{"formula": "Ni3AgIn8", "sg": "P422", "xc": "PBEsol", "remark": "doubtful: it includes the strain energy of another functional's geometry", "energy of mixing ΔE_mix (reference states: AgIn2 and NiIn2, both in space group I4/mcm) [meV per atom]": 19.97}
{"formula": "NiAgIn4", "sg": "I422", "xc": "PBEsol", "remark": "doubtful: it includes the strain energy of another functional's geometry", "energy of mixing ΔE_mix (reference states: AgIn2 and NiIn2, both in space group I4/mcm) [meV per atom]": 46.12}